Calculated properties

| Compound | Symmetry | Functional | Result |
|---|---|---|---|
| NiIr₂Mo₃Si₃ | P3m1 | PET-OMat-S (machine-learned potential) | ΔHf 0.00 eV atom⁻¹ |
| NbCo3Al2 | P4/mmm | r²SCAN | second-order elastic constant C33 342.9 GPa; second-order elastic constant C44 139.1 GPa; isotropic Poisson ratio (VRH) 0.258; longitudinal wave velocity of the polycrystalline aggregate 7.048 km/s; S-wave velocity of the polycrystalline material 4.027 km/s; Debye temperature from elastic constants 579.9 K |